DFT results

## Ba<sub>3</sub>Ga<sub>2</sub>, (110)-oriented film, ca. 12 Å thick, outermost barium exchanged for calcium
r²SCAN results
near-Fermi-level density of states (DOS, window half-width ≈ 0.2 eV): 0.754 states/eV per atom

## Mg<sub>4</sub>IrPtIn<sub>2</sub> (P-6m2), (11-20) face, 11.5 Å slab
r²SCAN results
near-Fermi-level density of states (DOS, window half-width ≈ 0.2 eV): 0.536 states/eV per atom

## VRh5, (010) film, about 11 Å thick
r²SCAN results
near-Fermi-level density of states (DOS, window half-width ≈ 0.2 eV): 0.952 states/eV per atom

## RuPt4Pd3 (I4/mmm), (100) surface, 7.7 Å film
HSE results
near-Fermi-level density of states (DOS, window half-width ≈ 0.2 eV): 0.931 states/eV per atom

## Mg<sub>2</sub>InN, (11-20)-oriented film, thickness ≈ 8 Å, indices referred to the ordered cell, Al substituted for the outermost In
r²SCAN results
remark: doubtful
near-Fermi-level density of states (DOS, window half-width ≈ 0.2 eV): 0.208 states/eV per atom

## MgLaPt (P4/nmm), (100) face, 6.3 Å slab
GGA-PBEsol results
near-Fermi-level density of states (DOS, window half-width ≈ 0.2 eV): 0.975 states/eV per atom

## Nb<sub>3</sub>N (Pnma), (001) face, 8.1 Å slab
HSE results
near-Fermi-level density of states (DOS, window half-width ≈ 0.2 eV): 0.501 states/eV per atom

## TiPt<sub>2</sub>Zn<sub>2</sub> (C2/m), (100) face, 9.2 Å slab
r2SCAN+SOC results
near-Fermi-level density of states (DOS, window half-width ≈ 0.2 eV): 0.639 states/eV per atom

## HfPd<sub>4</sub>Zn<sub>5</sub> (P4/mmm), (110) face, 6.5 Å slab
HSE results
remark: doubtful
near-Fermi-level density of states (DOS, window half-width ≈ 0.2 eV): 0.306 states/eV per atom

## In<sub>2</sub>CoNiSb<sub>2</sub>, (11-20)-oriented film, around 9 Å thick, {110} surface in the parent cubic setting, substitutional Ag on the outermost Co sites
r²SCAN results
near-Fermi-level density of states (DOS, window half-width ≈ 0.2 eV): 0.348 states/eV per atom

## YNiAl<sub>3</sub> (Pnma), (010) face, 6.0 Å slab
rev-vdW-DF2 results
near-Fermi-level density of states (DOS, window half-width ≈ 0.2 eV): 0.702 states/eV per atom

## ScAlGe (Cmcm)
HSE results
near-Fermi-level density of states (DOS, window half-width ≈ 0.2 eV): 0.231 states/eV per atom

## Ta5Nb2Co6 (R-3m), (10-11) surface, 12.6 Å film
HSE03 results
near-Fermi-level density of states (DOS, window half-width ≈ 0.2 eV): 0.855 states/eV per atom

## CoPdSn<sub>2</sub> (P-3m1), (10-10) face, 3.4 Å slab
GGA-PBEsol results
near-Fermi-level density of states (DOS, window half-width ≈ 0.2 eV): 1.191 states/eV per atom
spin polarisation of the electronic states near the Fermi level: -41.42 %
max. atomic spin moment m<sub>s</sub>: 0.985 μB

## AuO (C2/c), (001) face, 7.7 Å slab
HSE results
near-Fermi-level density of states (DOS, window half-width ≈ 0.2 eV): 0.357 states/eV per atom

## AgSn5 (Cmmm), (010) surface, 7.3 Å film
GGA-PBEsol results
remark: doubtful
near-Fermi-level density of states (DOS, window half-width ≈ 0.2 eV): 0.632 states/eV per atom

## CaAg<sub>2</sub>Ga (R-3m), (10-10) face, 6.5 Å slab
DFT-LDA results
near-Fermi-level density of states (DOS, window half-width ≈ 0.2 eV): 0.499 states/eV per atom

## MgPt5Ag2 (I4/mmm)
GGA-PBEsol results
near-Fermi-level density of states (DOS, window half-width ≈ 0.2 eV): 0.774 states/eV per atom
G<sub>H</sub>: 66.79 GPa
modulus of elasticity (Hill average): 180.3 GPa
elastic stiffness coefficient c<sub>11</sub>: 261.2 GPa
elastic stiffness coefficient c<sub>12</sub>: 181.7 GPa
elastic stiffness coefficient c<sub>13</sub>: 165.5 GPa

## Y<sub>5</sub>SiSe<sub>4</sub> (I4/m), (100) face, 18.1 Å slab
MS1 results
near-Fermi-level density of states (DOS, window half-width ≈ 0.2 eV): 0.370 states/eV per atom

## Ru4Co, (0001) film, about 11 Å thick ({111} on the underlying cubic axes), with Cu for the outermost Ru
PBEsol+SOC results
near-Fermi-level density of states (DOS, window half-width ≈ 0.2 eV): 1.255 states/eV per atom
max. atomic spin moment m<sub>s</sub>: 0.974 μB
largest absolute orbital contribution to an atom's magnetic moment: 0.049 μB

## CaIn<sub>3</sub>Bi<sub>2</sub> (C2/c), (100) face, 10.6 Å slab
r²SCAN results
remark: doubtful
near-Fermi-level density of states (DOS, window half-width ≈ 0.2 eV): 0.405 states/eV per atom

## Pt2Ni5 (C2/m)
HSE results
near-Fermi-level density of states (DOS, window half-width ≈ 0.2 eV): 0.309 states/eV per atom
spin polarisation of the electronic states near the Fermi level: -27.53 %
max. atomic spin moment m<sub>s</sub>: 1.144 μB

## ZrCoGe (P4/nmm), (001) face, 19.2 Å slab
DFT-LDA results
near-Fermi-level density of states (DOS, window half-width ≈ 0.2 eV): 0.841 states/eV per atom

## MgLa<sub>2</sub>Pt<sub>2</sub>Al<sub>3</sub> (Cm), (010) face, 10.8 Å slab
r²SCAN results
near-Fermi-level density of states (DOS, window half-width ≈ 0.2 eV): 0.613 states/eV per atom